Calculated properties

stannite Cu2ZnGeS4 [I-42m]; GGA-PBEsol; electron effective mass 0.10 electron masses